Calculated properties

With optB88-vdW//rev-vdW-DF2, we obtain for HCOOH(a) → HCOO(a) + H(a) on the Mo(110) surface with a preadsorbed bromine density of 5.3 atoms/nm² (1.12 nm² surface supercell) (remark: the same calculation in rev-vdW-DF2 missed its lab check on clean surfaces' barriers; the layer rearranges into a higher form than its reference, and a lower one may exist; any barrier to entering the layer is left out) an energy of the transition state relative to the gas-phase reactant of -0.58 eV.